{"formula": "Si2CGe", "sg": "P3m1", "case": "+0.8% uniaxial strain along [11-20]", "xc": "GFN1-xTB (tight binding)", "density of states within about 0.2 eV of the Fermi level [states/eV per atom]": 0.065, "energy relative to the unstrained cell [meV/atom]": 0.474, "uniaxial stress, positive in tension [GPa]": 1.230}
{"formula": "magnesium cobalt nickel carbide Mg2Co3Ni3C2", "sg": "P-4m2, #115", "case": "(001) plane strained biaxially by +3%", "xc": "DFT (LDA)", "density of states within about 0.2 eV of the Fermi level [states/eV per atom]": 0.653, "energy relative to the unstrained cell [meV/atom]": 25.24, "mean in-plane stress, positive in tension [GPa]": 12.34}
{"formula": "NbWMo3", "sg": "Fmm2", "case": "-1% biaxial strain in the (001) plane", "xc": "revPBE", "density of states within about 0.2 eV of the Fermi level [states/eV per atom]": 0.515, "mean in-plane stress, positive in tension [GPa]": -4.175}
{"formula": "Nb-Ni-Al compound NbNiAl2", "sg": "I-4m2, #119", "xc": "DFT (r2SCAN)", "density of states within about 0.2 eV of the Fermi level [states/eV per atom]": 0.820, "mean Fermi velocity [10⁵ m/s]": 3.067}
{"formula": "tantalum tungsten molybdenum arsenide TaWMo2As4", "sg": "Pmm2, #25", "case": "in the unit cell of TaWMo2P4", "xc": "r2SCAN+rVV10", "density of states within about 0.2 eV of the Fermi level [states/eV per atom]": 0.418}
{"formula": "zirconium tin sulfide ZrSnS4", "sg": "P-4m2, #115", "xc": "DFT (LDA)", "remark": "doubtful", "density of states within about 0.2 eV of the Fermi level [states/eV per atom]": 0.132}
{"formula": "W-Mo compound W3Mo", "sg": "R-3m, #166", "case": "(0001) plane strained biaxially by -1%", "xc": "optB88-vdW", "density of states within about 0.2 eV of the Fermi level [states/eV per atom]": 0.510, "mean Fermi velocity [10⁵ m/s]": 7.708}
{"formula": "Li-Cd-Sn compound Li2CdSn", "sg": "Fm-3m, #225", "xc": "DFT (r2SCAN)", "density of states within about 0.2 eV of the Fermi level [states/eV per atom]": 0.326}
{"formula": "Ni-Cu-Zn compound NiCuZn2", "sg": "Pmmm, #47", "case": "(010) plane strained biaxially by -1.2%", "xc": "vdW-DF-cx", "density of states within about 0.2 eV of the Fermi level [states/eV per atom]": 0.387, "mean Fermi velocity [10⁵ m/s]": 6.770, "energy relative to the unstrained cell [meV/atom]": 0.549, "mean in-plane stress, positive in tension [GPa]": -0.437}
{"formula": "ZrTi2Si2Ge", "sg": "Cmmm", "xc": "DFT (PBE)", "density of states within about 0.2 eV of the Fermi level [states/eV per atom]": 0.570}
{"formula": "SbTe", "sg": "Fm-3m, #225", "case": "initial structure: rock salt", "xc": "AM05", "density of states within about 0.2 eV of the Fermi level [states/eV per atom]": 0.658}
{"formula": "chromium iron nitride CrFeN2", "sg": "P-4m2, #115", "case": "in the unit cell of VFeN2", "xc": "DFT (PBEsol)", "density of states within about 0.2 eV of the Fermi level [states/eV per atom]": 0.870, "mean Fermi velocity [10⁵ m/s]": 2.328, "spin polarisation near the Fermi level [%]": 11.66}